DFT-r2SCAN run on MnP-type NiSi (111) twin boundary with B in place of Si, solute coverage 0.88 atoms/nm² finished: smallest distance between an boron atom and any silicon atom = 2.04 Å, smallest distance between an boron atom and any nickel atom = 2.06 Å, GB expansion along the plane normal, referenced to the clean GB = -0.07 Å